Calculated properties

* Y2Zn3 (space group Cmcm): PBEsol volume 20.6 Å³ per atom
* UNi2Sn2 (space group I4/mmm): Meep, on r²SCAN wire-grid extinction ratio at 365 nm 27.0 dB, wire-grid transmittance at 365 nm 66 %
* Gd3InO6 (space group R-3): HSE06 computed band gap 4.98 eV
* ScTiNi2Sn2 (space group R3m): r²SCAN+rVV10, for the best-conducting or the mean polarisation (remark: above a zero of ε1 at 0.79 eV that is too damped to count) energy of the lowest plasmon for the best-conducting or the mean polarisation 15.02 eV
* hexagonal HfCoGa (space group #189), (30-32) facet: r2SCAN surface energy 2.12 J/m²
* orthorhombic Li8Pr7Ge10 (space group #65): r²SCAN+rVV10 (remark: 4f moments left out) magnetic moment 0.00 μB per atom
* cubic ThBe13 (space group #226): r2SCAN formation energy -0.17 eV per atom
* tetragonal Ti6C2N (space group #136): isotropic Eliashberg theory in r²SCAN superconducting temperature by isotropic Eliashberg theory 0.3 K
* trigonal Ga4Sb2S9 (space group #165): HSE06 computed least direct gap 1.10 eV, density 4.38 g/cm³, energy above competing phases 233 meV/atom
* orthorhombic Sc2SiSe (space group #63): r²SCAN with the coupling to phonons Sommerfeld coefficient γ in r2SCAN, with any correction for spin-orbit coupling 5.28 mJ/(mol K²)
* Sc3Rh4Zn (space group R-3m), (10-11) surface: r2SCAN work function 3.79 eV
* triclinic SrFeN2 (space group #2): HSE06 (remark: without scattering by spins) lattice thermal conductivity along a at 300 K by the Boltzmann equation in HSE06 2.47 W/(m K), lattice thermal conductivity along b at 300 K by the Boltzmann equation in HSE06 2.76 W/(m K), lattice thermal conductivity along c at 300 K by the Boltzmann equation in HSE06 3.12 W/(m K), mean lattice thermal conductivity with one isotope of each element at 300 K by the Boltzmann equation in HSE06 2.73 W/(m K), lattice thermal conductivity in its best direction at 300 K by the Boltzmann equation in HSE06 3.19 W/(m K)
* rhombohedral Zn3InAlO6 (space group #160): r2SCAN density 5.72 g/cm³, energy above competing phases 34 meV/atom, cohesive energy 4.53 eV/atom
* tetragonal MgZnSi2P4 (space group #82): strained cells' stresses (r²SCAN) longitudinal modulus, as AMSET was given it 148 GPa
* tetragonal Pt2AlO6 (space group #136): r2SCAN formation energy -1.36 eV per atom
* monoclinic Dy3GaTe2 (space group #12): r2SCAN formation energy -1.32 eV per atom
* C15 MgZn2 (space group #227), (100) facet: r2SCAN work function 4.02 eV
* tetragonal Sc3TaRu4 (space group #139): the Boltzmann equation for a metal (r²SCAN, scaled by Ziman's formula, with PBEsol's spin-orbit correction) phonon-limited resistivity at 77 K by Ziman's formula in r2SCAN, with any correction for spin-orbit coupling 0.74 μΩ cm
* monoclinic NdMoBO6 (space group #14): r²SCAN+D4 (remark: 4f moments left out) magnetic moment 0.00 μB per atom
* C49 HfSi2 (space group Cmcm), (021) surface: PBEsol surface energy 1.61 J/m²
* Au8GeS6 (space group Pna21), (100) surface: r2SCAN ionization energy 5.57 eV
* trigonal Ti6Ga2C (space group #164), (20-21) facet: r2SCAN work function 4.01 eV
* corundum-type Ga2O3, (01-12) facet: r2SCAN surface energy 1.54 J/m²
* rhombohedral Li4SrP2 (space group #166): HSE06+D3 formation energy -1.03 eV per atom